Simulation summary

## BaCO₃(101) (Pnma) covered by Sr₃BiN(100) (Pm3̄m)
r2SCAN+rVV10 results
work of separation: 0.80 J/m²
shortest distance across: 2.61 Å
interface dipole: 0.18 eV

## TiPtGe(100) (F4̄3m) covered by AgGaS₂(101) (I4̄2d)
r2SCAN+rVV10 results
work of separation: 1.64 J/m²
shortest distance across: 2.31 Å
interface dipole: 0.75 eV

## KBiS₂(101̄4) (R3̄m) covered by BaZnOS(010) (Cmcm)
r2SCAN+rVV10 results
work of separation: 0.39 J/m²
shortest distance across: 2.93 Å
interface dipole: 0.65 eV

## WSi₂(001) (I4/mmm) covered by Nb₄AlC₃(0001) (P6₃/mmc)
r2SCAN+rVV10 results
work of separation: 4.50 J/m²
shortest distance across: 2.43 Å
contact potential: -0.03 eV

## Al₂O₃(011̄2) (R3̄c) covered by CuBS₂(101) (I4̄2d)
r2SCAN+rVV10 results
work of separation: 0.76 J/m²
shortest distance across: 1.98 Å
interface dipole: 0.86 eV

## Pnma PtSi(101) on I-42d AgAlSe2(110)
r2SCAN+rVV10 results
remark: this method failed a lab check: work of separation
work of separation: 1.28 J/m²

## FeSi(110) (P2₁3) covered by BP(110) (F4̄3m)
r2SCAN+rVV10 results
work of separation: 2.92 J/m²
shortest distance across: 1.96 Å
interface dipole: -0.14 eV

## Ta₂C(011̄1) (P3̄m1) covered by ScAl₃(111) (Pm3̄m)
r2SCAN+rVV10 results
work of separation: 3.16 J/m²
shortest distance across: 2.13 Å
contact potential: -0.22 eV